Q: What does PBEsol give for HfCoGe (space group Pnma)?
A: The average volume per atom is 15 A^3/atom.